First-principles data

Crystal & Symmetry & Case & Method & Remark & Result \\
\hline
CaMgO2 & Pmmn & - & PBEsol+U & - & hole mass (harmonic mean over directions) 0.879 m_e \\
C$_7$H$_7$BrN$_2$S & #2 & 2 GPa & r2SCAN+D4 & - & hole mass (harmonic mean over directions) 2.425 m_e \\
As1 Na6 P1 S8 & #6 & -2% axial strain in the [001] direction & r2SCAN+rVV10 & doubtful & hole mass (harmonic mean over directions) 2.581 m_e \\
O2 Si1 & #182 & uniaxial [0001] strain of -2.4%, laterally clamped & r2SCAN & - & hole mass (harmonic mean over directions) 1.645 m_e; energy relative to the unstrained cell 7.681 meV/atom; uniaxial stress, positive in tension -6.101 GPa \\
C20H24N4O10 & P-1 & - & HSE06+D3 & doubtful & hole mass (harmonic mean over directions) 6.288 m_e \\
Zr4Pt4SnGeSi2 & Pm & +2.4% uniaxial strain along [001], other dimensions held & r2SCAN & - & hole mass (harmonic mean over directions) 0.411 m_e; energy relative to the unstrained cell 8.726 meV/atom; uniaxial stress, positive in tension 5.734 GPa \\
C$_6$H$_8$O$_4$ & #1 & +2.4% (010) biaxial strain & r2SCAN+D3(BJ) & doubtful & hole mass (harmonic mean over directions) 4.696 m_e \\
Hf2 N3 Na1 & #164 & - & LDA & doubtful & hole mass (harmonic mean over directions) 0.451 m_e \\
Cd1 Cs1 F5 Rb2 & #71 & -2.25% (100) biaxial strain, out-of-plane dimension fixed & r2SCAN & doubtful & hole mass (harmonic mean over directions) 1.915 m_e \\
C$_8$H$_{32}$N$_4$O$_{16}$P$_4$ & #82 & 2 GPa & TASK & doubtful & hole mass (harmonic mean over directions) 7.965 m_e \\
SnGe5SeTe5 & Cm & +1.5% uniaxial strain along [001] & PBEsol & doubtful & hole mass (harmonic mean over directions) 0.140 m_e \\
scheelite-type LuVO$_4$ & #88 & +0.8% axial strain in the [100] direction & r2SCAN & doubtful & hole mass (harmonic mean over directions) 2.092 m_e \\